cubic yttria (space group Ia-3), silicon-silicon pair (Si_Y–Si_Y); PBE0; transition level above valence band (+3/+2): 0.93 eV
CaB₂O(OH)₆·2H₂O (space group P-1), neutral calcium-site vacancy (V_Ca), calcium chemical potential at its upper limit; r2SCAN+rVV10; formation energy: 10.8 eV
FeBaKO₃ (space group Cmce), (0 1 0) surface, K termination above O, from the bulk band edges; r2SCAN+U; ionization potential: 3.3 eV
Pr2BiO2 (space group I4/mmm), (103) surface, ending in O over Pr2Bi; r2SCAN meta-GGA; tensile surface stress averaged over directions: 1.5 N/m
copper germanium sulfide (space group Imm2), neutral copper-site vacancy (V_Cu), copper chemical potential at its upper limit; r2SCAN meta-GGA; formation energy: 0.5 eV
Al₂BeSiN₄ (space group I-42m), beryllium-site vacancy (V_Be); r2SCAN with HSE06 band edges; zero phonon line (electron capture at charge -1): 2.13 eV; relaxation energy (electron capture at charge -1): 0.72 eV; mean phonon energy (electron capture at charge -1): 89 meV; lower bound on the Huang Rhys factor (electron capture at charge -1): 8.1; classical barrier to nonradiative capture (electron capture at charge -1): 0.68 eV; emission peak if radiative (electron capture at charge -1): 1.40 eV
lanthanum iodide (space group Cmcm), (0 2 1) surface, I termination above La, from the bulk band edges; r2SCAN+rVV10; electron affinity: 4.2 eV
CdBeSe2 (space group Pna21), Se on Cd's site; r2SCAN with HSE06 band edges; unpaired electrons (charge +2): 0.00; unpaired electrons (charge +1): 1; unpaired electrons (charge 0): 0.00; unpaired electrons (charge -1): 1; unpaired electrons (charge -2): 0.00
HZO (space group Pc), gallium-hydrogen pair (Ga_Hf–Hᵢ), modeled as an ordered alloy; r2SCAN meta-GGA; transition level above valence band (+1/0): -0.07 eV; transition level above valence band (0/-2): 3.47 eV
Al₄GaSb₅ (space group Imm2), electron self-trapping; r2SCAN+rVV10 (remark: no self-trapped carrier was found); trapping energy: 0.00 eV
La₂BaO₄ (space group Pnma), magnesium atom occupying a lanthanum lattice site (Mg_La), 4c position, (x, y, z) = (0.07, 0.25, 0.89); r2SCAN with HSE06 band edges (remark: further charges may be stable); transition level above valence band (+1/-1): 0.88 eV; transition level below conduction band (+1/-1): 3.67 eV
Ge₃Si₁₃ (space group P1), hydrogen interstitial defect (Hᵢ); r2SCAN with HSE06 band edges; transition level above valence band (+1/-1): 0.68 eV; transition level below conduction band (+1/-1): 0.42 eV